crystal	system	functional	remark	final-state contribution to the P 2p core-level shift relative to P on the Al site in charge state +2 [eV]
AlN	P atom occupying a N lattice site, charge +4, atom: P with 2 N at 1.76 to 1.88 Å and 4 Al at 2.16 to 2.57 Å, part of the defect	r2SCAN ΔSCF	such values missed their lab check, which had only other elements; metastable, as the same atoms form a lower defect	-0.46